Computed values

## Ag at the Σ7 (321)[-111] symmetric tilt grain boundary in bcc Mo, one solute atom per 0.93 nm²
DFT-r2SCAN results
remark: not checked against measurements
surface segregation energy from a substitutional site in bulk Mo, solute at its most stable site on either fracture surface (negative if bound): -2.29 eV

## interfacial S in the Mo(110)/N-TiN(111) coincidence interface (N-terminated TiN), solute coverage 1 atom per 0.98 nm², 14:13 coincidence cell, 0.8° rotation, TiN strained 0.2% and -2.7%
DFT-r2SCAN results
remark: not checked against measurements; an idealized interface, with no sites tried inside the TiN; the fracture surfaces are metastable
ΔE_seg^s, bulk Mo substitutional site → TiN fracture surface (negative if segregation is favored): -1.39 eV